Calculated properties

Compound & Symmetry & Functional & Direction-averaged hole mass [m₀] \\
\hline
Na$_3$SbS$_3$ & R3m, rhombohedral & r2SCAN, averaged at 300 K & 3.23 \\